1. a free-standing (110) film of 8 cation layers cut from monoclinic (P21/c) Hf0.5Zr0.5O2, Hf and Zr in alternate planes, with 2 H2O taken up on each face per 38 Å² cell: one-shot HSE06 on r²SCAN+rVV10 orbitals and geometries (remark: not checked against measurements) total energy referenced to the bulk monoclinic (P21/c) crystal and isolated H2O molecules at T = 0 K 52.6 meV per cation, energy of the parent bulk crystal relative to the bulk monoclinic (P21/c) phase 0.1 meV per cation
2. a free-standing (001) film of 8 cation layers cut from monoclinic (P21/c) ZrO2, with 2 H2O taken up on each face per 27 Å² cell: HSE06 on r²SCAN+rVV10 geometries (remark: not checked against measurements) total energy referenced to the bulk monoclinic (P21/c) crystal and isolated H2O molecules at T = 0 K 4.1 meV per cation
3. M-phase (P21/c) HfO2 (111) film with 5 layers of metal ions and vacuum on both sides, H2O coverage of 3 per 49 Å² on each side: r²SCAN+rVV10 (remark: not checked against measurements) total energy referenced to the bulk monoclinic (P21/c) crystal and isolated H2O molecules at T = 0 K 38.4 meV per cation